First-principles data

Al3Mg6BS12 [Pm, No. 6] by PBE (remark: doubtful) -> hole effective mass m_h* harmonically averaged over directions 1.172 m₀